Computed values

formula	symmetry	system	theory	remark	result	experiment
NaLiTaNbO6	R3, no. 146	-	HSE06@PBE	-	calculated band gap 5.1 eV	-
Cd3Mg4S4Se3	R3m, no. 160	-2.4% biaxial strain parallel to (11-20)	DFT (LDA)	-	hole mass (harmonic mean over directions) 0.442 m_e	-
NiZnSn2	P-3m1, no. 164	-	SevenNet-l3i5 (machine-learned potential)	-	energy of formation -0.2 eV per atom	-
Hf3NbN4	P2/m	-	PET-MAD-S 1.6 (machine-learned potential)	-	energy relative to the C2/m order with 42% unlike pairs 16.38 meV/atom	-
PbO	-	two-dimensional structure, uniaxially strained by +0.5% along a shortest lattice vector	SevenNet-0+D3(BJ) (machine-learned potential)	-	energy relative to the unstrained cell 0.099 meV/atom; uniaxial stress, positive in tension 0.189 N/m	-
Cd3Zn4O7	Imm2	-	SevenNet-0 (machine-learned potential)	-	shear modulus (Hill average) 28.95 GPa; Young's modulus (Hill average) 80.08 GPa; Poisson's ratio (Hill average) 0.383; longitudinal speed of sound in a polycrystal 5.080 km/s; transverse speed of sound in a polycrystal 2.211 km/s; elastic Debye temperature 306.8 K	-
cubic GeTe	Fm-3m, no. 225	-	rVV10	-	lattice constant a 6.094 Å; density 5.878 g/cm³; mean distance to the nearest neighbour 3.047 Å; shortest distance from Ge to another atom 3.047 Å	a = 6.02 Å (cubic), density 6.14 g/cm³ (halite)
RbBiO2	R-3m, no. 166	-	DFT-PBE	-	volume 19 Å³ per atom	-
WAsI	Pm, no. 6	-1.5% biaxial strain parallel to (001)	r²SCAN+D3(BJ)	-	lattice constant a 6.148 Å; lattice constant b 3.378 Å; lattice constant c 13.30 Å; density 9.278 g/cm³; mean distance to the nearest neighbour 2.631 Å; shortest distance from I to its first shell of neighbours 2.709 Å	-
Cr	Im-3m, no. 229	-	DFT (r2SCAN)	doubtful	density of states within about 0.2 eV of the Fermi level 0.585 states/eV per atom; mean Fermi velocity 5.563 10⁵ m/s	-
GaAlNP	Pmc2_1, no. 26	-1.5% biaxial strain parallel to (001)	SevenNet-l3i5 (machine-learned potential)	-	volume 15 Å³ per atom	-
Ru11Pt	Pmm2, no. 25	-	LAK	-	density of states within about 0.4 eV of the Fermi level 0.838 states/eV per atom	-
TaMo	Pm-3m	+1.5% biaxial strain in the (111) plane, other dimensions held	vdW-DF-cx	without LO-TO splitting	top optical phonon 218 cm⁻¹	-
HfZr3O8	C2/m	at 16 GPa	PET-MAD-S 1.6 (machine-learned potential)	-	volume 10 Å³ per atom	-
Nb4GeC3	P-43m	-	DFT (r2SCAN)	-	density of states within about 0.2 eV of the Fermi level 0.417 states/eV per atom; shear modulus (Hill average) 14.42 GPa; Young's modulus (Hill average) 42.06 GPa; elastic constant C11 232.2 GPa; elastic constant C12 134.2 GPa; elastic constant C44 4.26 GPa	-
Sn2GeSi	P-4m2, no. 115	under biaxial strain of +1% in the (001) plane, other dimensions fixed	PBE+D3(BJ)	without LO-TO splitting	top optical phonon 319 cm⁻¹	-